Simulation summary

transition-state theory on HSE06-D3(BJ)//r2SCAN+rVV10 gives the reaction [C11H19O2]* + RuO4 → [C11H19O2]O2RuO2* at a full inhibitor layer of 2,2,6,6-tetramethyl-3,5-heptanedione (enol) (bound by Hthd + OH* → C11H19O2* + H2O; 1.4 per nm²) on amorphous SiO₂ with 4.1 OH/nm² (A = 1.45 nm², P = 10 Pa) (remark: not checked against measurements; one patch of a glass that a learned potential made; the product can fall back, so it assumes a further step that takes 1 s; the reference layer relaxed to a lower form; the slab has a lower form; with estimated vibrations) a log10 of the site-normalised net rate (s⁻¹) at 150 °C, parallel reactions not considered of -2.0, a log10 of the site-normalised net rate (s⁻¹) at 250 °C, parallel reactions not considered of -1.6 and a log10 of the site-normalised net rate (s⁻¹) at 350 °C, parallel reactions not considered of -1.2.
transition-state theory on optB88-vdW//r2SCAN+rVV10 gives the reaction Ru(cymene)(chd) → C16H21Ru* + H* (by C-H scission; Ru(cymene)(chd) = (1,3-cyclohexadiene)(p-cymene)ruthenium) at a full inhibitor layer of acetylacetone (enol) (bound by Hacac → C5H7O2* + ½ H2; 2.5 per nm²) on clean ruthenium (0001) surface (A = 1.57 nm², P = 10 Pa) (remark: not checked against measurements; a by-product's leaving isn't counted; a spectator ligand has slipped on or left its metal; assumes that the H is carried off; other bonds change too; the inhibitors move aside, over an unknown barrier; with estimated vibrations) a log10 of the site-normalised net rate (s⁻¹) at 150 °C, parallel reactions not considered of -9.9, a log10 of the site-normalised net rate (s⁻¹) at 250 °C, parallel reactions not considered of -8.6 and a log10 of the site-normalised net rate (s⁻¹) at 350 °C, parallel reactions not considered of -7.6.
transition-state theory on rev-vdW-DF2//r2SCAN+rVV10 predicts that the reaction Hf(NMe2)4 → Hf(NMe2)3* + NMe2* (Hf(NMe2)4 = tetrakis(dimethylamido)hafnium) at a full inhibitor layer of aniline (bound by aniline → C6H6N* + H*; 4.5 per nm²), less one molecule per cell, on bare C54-phase TiSi₂(001) (A = 1.57 nm², P = 10 Pa) (remark: not checked against measurements; other bonds change too; the product can fall back, so it assumes a further step that takes 1 s; the slab has a lower form; with estimated vibrations) has a log10 of the site-normalised net rate (s⁻¹) at 150 °C, parallel reactions not considered of -21.7, a log10 of the site-normalised net rate (s⁻¹) at 250 °C, parallel reactions not considered of -21.2 and a log10 of the site-normalised net rate (s⁻¹) at 350 °C, parallel reactions not considered of -20.8.
transition-state theory on optB88-vdW//r2SCAN+rVV10 predicts that the reaction [Cl]* + Hf(NMe2)4 → NMe2* + [Cl]Hf(NMe2)3 (Hf(NMe2)4 = tetrakis(dimethylamido)hafnium) at a full inhibitor layer of chlorotrimethylsilane (bound by SiMe3Cl → SiC3H9* + Cl*; 2.0 per nm²) on clean tungsten (110) surface (A = 1.48 nm², P = 10 Pa) (remark: not checked against measurements; from a constrained structure, not a true saddle; with estimated vibrations) has a log10 of the site-normalised net rate (s⁻¹) at 150 °C, parallel reactions not considered of -9.5, a log10 of the site-normalised net rate (s⁻¹) at 250 °C, parallel reactions not considered of -9.0 and a log10 of the site-normalised net rate (s⁻¹) at 350 °C, parallel reactions not considered of -8.6.
transition-state theory on r2SCAN+rVV10 predicts that the reaction N-H* + MoO2Cl2 → N-MoO2Cl* + HCl at a full inhibitor layer of benzenethiol (bound by PhSH + NH2* → C6H5S* + NH3; 3.4 per nm²), less one molecule per cell, on amorphous Si3N4 with 4.3 NH2 and 4.3 NH per nm² (1.16 nm² cell, gas at 10 Pa) (remark: not checked against measurements; its edge-sharing tetrahedra may be unusually reactive; one patch of a glass that a learned potential made; other bonds change too; the slab has a lower form; with estimated vibrations) has a log10 of the site-normalised net rate (s⁻¹) at 250 °C, parallel reactions not considered of -2.4, a log10 of the site-normalised net rate (s⁻¹) at 400 °C, parallel reactions not considered of -1.9 and a log10 of the site-normalised net rate (s⁻¹) at 550 °C, parallel reactions not considered of -1.6.
transition-state theory on ωB97M-V//r2SCAN+rVV10 predicts that the reaction O-H* + butanal → O-(butanal·H)* on amorphous Al₂O₃ with 7.2 OH/nm² (A = 1.11 nm², P = 10 Pa) (remark: r2SCAN+rVV10 missed its lab check on sticking probabilities; includes a surface proton's move; one patch of a glass that a learned potential made; other bonds change too; the product can fall back, so it assumes a further step that takes 1 s; the slab has a lower form; with estimated vibrations) has a log10 of the site-normalised net rate (s⁻¹) at 150 °C, parallel reactions not considered of -13.0, a log10 of the site-normalised net rate (s⁻¹) at 250 °C, parallel reactions not considered of -13.3, a log10 of the site-normalised net rate (s⁻¹) at 350 °C, parallel reactions not considered of -13.5 and a log10 of the site-normalised net rate (s⁻¹) at 450 °C, parallel reactions not considered of -13.7.
transition-state theory on r2SCAN+rVV10 gives the reaction Ru(EtCp)2 → C14H17Ru* + H* (by C-H scission; Ru(EtCp)2 = bis(ethylcyclopentadienyl)ruthenium) at a full inhibitor layer of aniline (bound by aniline → C6H6N* + ½ H2; 2.6 per nm²), less one molecule per cell, on clean molybdenum (110) surface (A = 1.54 nm², P = 10 Pa) (remark: not checked against measurements; with estimated vibrations) a log10 of the site-normalised net rate (s⁻¹) at 150 °C, parallel reactions not considered of 4.2, a log10 of the site-normalised net rate (s⁻¹) at 250 °C, parallel reactions not considered of 4.1 and a log10 of the site-normalised net rate (s⁻¹) at 350 °C, parallel reactions not considered of 4.1.
transition-state theory on optB88-vdW//r2SCAN+rVV10 gives the reaction Ru(tmm)(CO)3 → Ru(tmm)(CO)2* + CO* (Ru(tmm)(CO)3 = tricarbonyl(trimethylenemethane)ruthenium) at a full inhibitor layer of ethanol (bound by EtOH → C2H5O* + ½ H2; 5.4 per nm²) on clean cobalt (0001) surface (A = 1.47 nm², P = 10 Pa) (remark: not checked against measurements; a spectator ligand has slipped on or left its metal; from a constrained structure, not a true saddle; the inhibitors move aside, over an unknown barrier; the product can fall back, so it assumes a further step that takes 1 s; the top may be a constrained point on the way into the layer; with estimated vibrations) a log10 of the site-normalised net rate (s⁻¹) at 150 °C, parallel reactions not considered of -17.3, a log10 of the site-normalised net rate (s⁻¹) at 250 °C, parallel reactions not considered of -16.9 and a log10 of the site-normalised net rate (s⁻¹) at 350 °C, parallel reactions not considered of -16.7.